{"compound": "reaction SiH3CH3* → CH3* + SiH3* on Si-terminated PtSi(011) (axes b < a < c) precovered with 6.3 Cl per nm²", "system": "in-plane cell area 1.58 nm²", "method": "optB88-vdW//rev-vdW-DF2", "remark": "not checked against measurements; the surface itself rearranges", "reaction energy (each species adsorbed separately) [eV]": 0.35}
{"compound": "pristine (10-10)-oriented slab of wurtzite-phase ZnO", "system": "surface Zn atom (bonded to 3 O, and to C of the adsorbate; 0.3 Å above the adsorbate-free surface's top heavy atom) beside the adsorbed product of the step AlMe2(OiPr) → AlMe(OiPr)* + Me*, surface concentration Γ = 0.75 nm⁻²", "method": "r²SCAN ΔSCF on r²SCAN+rVV10 geometries", "remark": "its lab check passed, but had no case like this; its calibration, in a metal, may not carry over; the product may have lower forms", "core-level Zn 2p3/2 binding energy (from the vacuum level of the adsorbate-free surface, calibrated to one measured line) [eV]": 1026.02}
{"compound": "4H-carborundum", "system": "Mg–O complex (Mg_Si–O_i), 4H polytype, charge -1, spin 1/2, on the quasi-cubic site of Si, about Cs symmetry, nucleus: Si with 4 C at 1.81 to 1.88 Å, 1.81 Å from the atom with the most spin, mean of 2 alike", "method": "PBEsol on HSE06 geometries", "net spin on the atom (in its Voronoi cell) [electrons]": 0.012}
{"compound": "thermal ALD of nickel on Ni(111) from nickelocene, then NH3, then H2", "system": "doses: 10 Pa for 2 s then 100 Pa for 10 s then 100 Pa for 10 s, with 5 s purges", "method": "a mean-field microkinetic model on rev-vdW-DF2 (worse than guessing on published processes)", "remark": "this model missed its lab check; the model has no sink for the precursor's carbon, so any that stays limits growth; the precursor may go on decomposing, so the real window may end far lower; the film may be impure", "lowest temperature of the ALD window (scanned from 50 to 400 °C) [°C]": 275}
{"compound": "antipolar orthorhombic (Pbca) Hf0.5Zr0.5O2 with La on 6.25% of cation sites, compensating vacancies on 1.56% and uncompensated vacancies on 1.56% of O sites", "system": "fully relaxed, single Hf15Zr15La2O62 SQS", "method": "r²SCAN+rVV10", "remark": "not checked against measurements", "shortest edge of the pseudocubic cell [Å]": 5.031, "middle edge of the pseudocubic cell [Å]": 5.103, "longest edge of the pseudocubic cell [Å]": 5.266}
{"compound": "reaction SiH3Cl* → SiH3* + Cl* on Si-terminated MnP-type RhSi(011) (axes b < a < c) precovered with 8.8 Cl per nm²", "system": "in-plane cell area 1.58 nm²", "method": "RPBE//rev-vdW-DF2", "remark": "not checked against measurements", "reaction energy (each species adsorbed separately) [eV]": 0.91}
{"compound": "trinickel silicide (Ni3Si)", "space_group": "Pm-3m", "system": "Al diffusion via vacancies, at a Ni lattice site with a paired Ni vacancy, rich limits bounded by the pure elements or by spontaneously forming vacancies, no competing compounds included", "method": "optB86b-vdW on r²SCAN geometries", "remark": "the same calculation in r2SCAN missed its lab check; an upper bound; diffusion in real samples may be far faster", "activation energy of diffusion with equilibrium vacancies (Ni-rich) [eV]": 2.42, "activation energy of diffusion with equilibrium vacancies (Si-rich) [eV]": 1.81}
{"compound": "the aqueous cleavage of the Al-N bond of Al(OH)2(H2O)-NHAl(OH)2(H2O) (a cluster model of AlN) by H2O2 (keeping its O-O bond)", "system": "3 further explicit waters, etchant at 1 mol/L, a path on which the metal first binds the new group", "method": "PBE0-D3(BJ)/SMD//B3LYP-D4", "remark": "this method missed its lab check; includes the metal's uptake of water; the metal may hold too few waters; forms with a further bridge, which can be much lower, were left out", "Gibbs energy of the reactant complex relative to the separated reactants (25 °C) [kJ/mol]": -13.8, "Gibbs energy of the first transition state relative to the separated reactants (Al-O forms and 2 H transfers, 25 °C) [kJ/mol]": 34.4, "Gibbs energy of the intermediate relative to the separated reactants (with the bond whole and a new group other than water on the metal, 25 °C) [kJ/mol]": -2.6, "Gibbs energy of the second transition state relative to the separated reactants (Al-N breaks and H transfer, 25 °C) [kJ/mol]": 53.8, "Gibbs energy of the product complex relative to the separated reactants (25 °C) [kJ/mol]": -36.3}
{"compound": "MoCo2B4", "space_group": "Immm", "method": "HSE06 hybrid DFT", "remark": "not checked against measurements; this method has a lower state, which isn't used", "ballistic conductance per area (across the (001) plane) [×10¹⁵ S/m²]": 0.378, "ballistic conductance per area (across the (100) plane) [×10¹⁵ S/m²]": 0.511, "ballistic conductance per area (across the (010) plane) [×10¹⁵ S/m²]": 0.614, "ballistic conductance per area (across the (110) plane) [×10¹⁵ S/m²]": 0.587, "ballistic conductance per area (across the (101) plane) [×10¹⁵ S/m²]": 0.506, "ballistic conductance per area (across the (011) plane) [×10¹⁵ S/m²]": 0.602}
{"compound": "zinc-blende indium(III) phosphide", "space_group": "F-43m", "system": "P–Se complex (PIn–SeP), lowest-energy structure taken separately for each charge", "method": "r2SCAN meta-GGA", "remark": "the pair may not be bound", "transition level above valence band (+2/+1) [eV]": 0.03, "pressure coefficient of the transition level's height above the valence band (+2/+1) [meV/GPa]": -4, "pressure coefficient of the transition level's depth below the conduction band (+2/+1) [meV/GPa]": 89}
{"compound": "the reaction SiBr3N(CH3)2* → SiBr2N(CH3)2* + Br* on Sc/Si-terminated ScSi(010) (axes c < a < b)", "method": "r²SCAN+rVV10//rev-vdW-DF2", "remark": "the same calculation in rev-vdW-DF2 missed its lab check; it probably has a faster way to split; no saddle, as the path falls straight to the products; a reactant or product has no intact minimum; further bonds break past the saddle", "energy of the proposed path's top relative to the gas-phase reactant [eV]": -1.43}
{"compound": "diffusion of subsurface B toward the Cu(100) surface", "system": "areal density 1.7 B atoms/nm², from the strongest binding site no more than 2.15 Å below the surface to the strongest one on it", "method": "BEEF-vdW + harmonic transition-state theory on rescaled rev-vdW-DF2 geometries and vibrations", "remark": "not checked against measurements; a host atom moved far off its site; metastable, as a structure with a displaced host atom lies lower", "log10 of the rate constant in s⁻¹ (200 °C)": 11.1, "log10 of the rate constant in s⁻¹ (300 °C)": 11.4, "log10 of the rate constant in s⁻¹ (400 °C)": 11.6}
{"compound": "Co-for-Al substitution at the Σ7 [-111] (321) symmetrical tilt GB of NiAl (CsCl prototype)", "system": "solute coverage 3.26 atoms/nm²", "method": "DFT-LDA", "magnetic moment of the Co solute [μB]": 0.94}
{"compound": "reaction Rh(acac)(cod)* → Rh(cyclo[CH2CH2CHCHCH2CHCHCH])(acac)* + H* on Rh(111) precovered with 5.1 O per nm²", "system": "1.57 nm² cell, acac: acetylacetonate, cod: 1,5-cyclooctadiene", "method": "harmonic transition-state theory on r²SCAN+rVV10//rev-vdW-DF2", "remark": "the same calculation in rev-vdW-DF2 missed its lab check on clean surfaces' barriers; any barrier to entering the layer is left out; the slab's lower magnetic state isn't used; may be too fast, as any rise to the separated fragments isn't counted", "log10 of the reaction probability per collision from the gas (300 °C, if the layer doesn't block it)": 0.0}
{"compound": "bare rutile SnO2(110)", "system": "ordered monolayer of the thiol C10H5F17S (R-SH → RS* + H*, R = 1H,1H,2H,2H-perfluorodecyl, H* on a surface anion), 1.86 × 10¹⁴ molecules/cm², 2 per cell", "method": "optB88-vdW on rev-vdW-DF2 geometries", "remark": "this kind of calculation missed its lab check; sensitive to the slab's thickness; such changes were mostly too negative", "change in work function on coating (the step in the vacuum level, with no band bending) [eV]": -0.51}
{"compound": "Ga–P bond cleavage in Ga(OH)2(H2O)-PH2 (a cluster model of GaP) by H3PO4 in aqueous solution", "system": "no further explicit solvent waters, etchant at 1 M, metal binds the new group first", "method": "r²SCAN-D4/SMD//B3LYP-D4", "remark": "this method missed its lab check; no saddle was found, so a constrained structure stands in for it; in ωB97M-V/SMD it lies below a neighboring minimum, so is no barrier from that side; includes the metal's uptake of water; the metal may hold too few waters", "Gibbs energy of the third transition state relative to the separated reactants (Ga-P breaks, 25 °C) [kJ/mol]": -26.7}